{"formula": "C9H8O", "sg": "P21/c", "xc": "r2SCAN+rVV10", "dE_g/dP [meV/GPa]": -92.1, "calculated derivative of the band gap with respect to ln V [eV]": 1.07, "calculated a_V (lowest direct gap) [eV]": 0.75, "bulk modulus under hydrostatic loading [GPa]": 11.6}
{"formula": "magnesium hydroxyfluoride", "sg": "#62", "xc": "DFT (r2SCAN)", "dE_g/dP [meV/GPa]": 69.8, "calculated derivative of the band gap with respect to ln V [eV]": -5.09, "calculated a_V (lowest direct gap) [eV]": -5.09, "bulk modulus under hydrostatic loading [GPa]": 72.9}
{"formula": "SrZnC2N4", "sg": "#63", "xc": "DFT (r2SCAN)", "dE_g/dP [meV/GPa]": -9.6, "calculated derivative of the band gap with respect to ln V [eV]": 0.59, "bulk modulus under hydrostatic loading [GPa]": 61.8}
{"formula": "PdBa6S5", "sg": "#12", "xc": "r2SCAN+rVV10", "dE_g/dP [meV/GPa]": -54.4, "calculated derivative of the band gap with respect to ln V [eV]": 2.38, "calculated a_V (lowest direct gap) [eV]": 2.27, "bulk modulus under hydrostatic loading [GPa]": 43.8}
{"formula": "RhTl2LiCl6", "sg": "#164", "xc": "r2SCAN+rVV10", "dE_g/dP [meV/GPa]": -36.2, "calculated derivative of the band gap with respect to ln V [eV]": 0.75, "calculated a_V (lowest direct gap) [eV]": 1.22, "bulk modulus under hydrostatic loading [GPa]": 20.8}
{"formula": "Eu6Mg7H26", "sg": "C2/m", "xc": "DFT (r2SCAN)", "dE_g/dP [meV/GPa]": 0.9, "calculated derivative of the band gap with respect to ln V [eV]": -0.04, "calculated a_V (lowest direct gap) [eV]": -0.04, "volume scaling exponent of the magnetic moment": 0.01, "bulk modulus under hydrostatic loading [GPa]": 42.7}
{"formula": "Ba3SrN2F2", "sg": "Cm", "xc": "DFT (r2SCAN)", "dE_g/dP [meV/GPa]": -46.8, "calculated derivative of the band gap with respect to ln V [eV]": 2.42, "calculated a_V (lowest direct gap) [eV]": 2.42, "bulk modulus under hydrostatic loading [GPa]": 51.7}
{"formula": "BiScF6", "sg": "R-3", "xc": "DFT (r2SCAN)", "dE_g/dP [meV/GPa]": -364, "calculated derivative of the band gap with respect to ln V [eV]": 1.40, "calculated a_V (lowest direct gap) [eV]": 1.13, "bulk modulus under hydrostatic loading [GPa]": 3.9}